Computed values

r2SCAN+rVV10 gives the reaction O-H* + MoCl5 → O-MoCl4* + HCl at a full inhibitor layer of butylphosphonic acid (bound by BuPO3H2 + OH* → PC4H10O3* + H2O; 4.5 per nm²), less one molecule per cell, on hydroxylated monoclinic ZrO2(-111), with 4.5 bridging OH per nm² (1.33 nm² cell) (remark: not checked against measurements; an unconfirmed saddle; the reference layer relaxed to a lower form) an apparent barrier (transition state vs. separated reactants) of 0.72 eV, an E_TS − E_IS, with the adsorbed state as initial state (IS) of 1.41 eV and a transition-state destabilization by the inhibitor (positive if raised), inhibited minus uninhibited surface at their respective best sites of 2.81 eV.
r2SCAN with semicore states predicts that an O atom (bonded to 3 In and 1 Ga at 1.86 to 2.39 Å) in amorphous oxide with a metal composition of In:Ga:Zn = 5:1:3 (melt-quench model no. 3, without defects) (remark: such values missed their lab check; a learned potential made the glass) has a C_Q (e²qQ/h) of ¹⁷O of 2.06 MHz.
hybrid DFT (HSE06) gives diffusion of interstitial In in α-alumina (path: the lowest for long-range travel along one line, charge +1) (remark: not checked against measurements) an activation energy for migration of 1.56 eV.
DFT-PBEsol predicts that the band of the C-H stretch of CH2 bonded to C and N (the higher in wavenumber of 2 such; one mode per cell) at the reacting site after the step Ge-H* + Hf(NEtMe)4 → Ge-Hf(NEtMe)3* + HNEtMe on Ge(100)-(2×1), with one H on each dimer atom (1.3 nm² cell) (remark: the product may have lower forms) has a mean internuclear distance r of the bonds taking part in the stretch of 1.106 angstrom.
hybrid DFT (HSE06) predicts that a complex of a substitutional F impurity at the C site and an interstitial N atom in 4H-silicon carbide (#186) (4H polytype, charge +1, spin 1/2, on the hexagonal site of C, about Cs symmetry, nucleus: Si with 4 C at 1.88 Å, 4.26 Å from the atom with the most spin) (remark: a lower, rearranged state exists) has a net unpaired spin inside the atomic Voronoi polyhedron of 0.017 electrons, a PAW-sphere s spin population of the atom of 0.002 electrons, a p contribution to the site's PAW-sphere spin magnetisation of 0.010 electrons and a d-orbital spin population in the atom's PAW sphere of 0.002 electrons.
ωB97M-V//r2SCAN+rVV10 predicts that SiMe3Cl adsorbed on α-cristobalite SiO2(101) with 4.9 single silanols per nm² (associative (non-dissociative) adsorption at 0.61 nm⁻²) (remark: the same calculation in r2SCAN+rVV10 missed its lab check) has an adsorption energy, negative when adsorption is favourable of -0.59 eV.
transition-state theory on rev-vdW-DF2//r2SCAN+rVV10 gives the reaction PH3(g) + H* → PH2* + H2(g) (exchange with a surface group; the two bonds swap partners) at a surface Si atom on H-terminated Si(001)-(2×1) with one subsurface Ge atom directly below the reaction site (surface cell area 2.36 nm²) (remark: not checked against measurements) a log10(rate/s⁻¹) per free site from the gas at 1 Torr, 400 °C of -10.7, a log10(rate/s⁻¹) per free site from the gas at 1 Torr, 600 °C of -7.5, a log10(rate/s⁻¹) per free site from the gas at 1 Torr, 800 °C of -5.5 and a log10(rate/s⁻¹) per free site from the gas at 1 Torr, 1000 °C of -4.0.
RPBE//rev-vdW-DF2 gives MoOCl2* dissociation to MoOCl* and Cl* on Mo/Si-terminated t-MoSi2(110) (remark: this method puts whole depositions too far uphill) an energy of reaction with all species adsorbed separately of -0.26 eV.